Simulation summary

At the r2SCAN+rVV10 on r2SCAN geometries level, (0001) cleavage through a layer of substitutional Cd on Ru sites in Ru (#194) (Cd areal density 3.95 nm⁻², i.e. 1 per 4 in-plane primitive cells, uncharged cell, interlayer spacing 2.13 Å at the cut) (remark: not checked against measurements; r2SCAN probably overstates the clean faces' magnetism) shows a change in rigid work of separation per Cd atom relative to the pure crystal of -1.85 eV, a critical stress σc for rigid cleavage, estimated at the r²SCAN peak-stress opening of 34.7 GPa and a relative change in peak traction compared with the pure crystal, estimated at the r2SCAN peak opening of -17.4 %.

According to r2SCAN+rVV10 on r2SCAN geometries, cleavage through a sheet of Cd on Mo sites in the (100) plane of Mo (Im-3m) (2.52 Cd per nm² or 1 per 4 primitive cells of the plane, neutral cell, cut between atomic planes 1.58 Å apart) (remark: not checked against measurements; r2SCAN probably overstates the clean faces' magnetism) has a change in rigid work of separation per Cd atom relative to the pure crystal of -3.02 eV, a critical stress σc for rigid cleavage, estimated at the r²SCAN peak-stress opening of 38.5 GPa and a relative change in peak traction compared with the pure crystal, estimated at the r2SCAN peak opening of -13.6 %.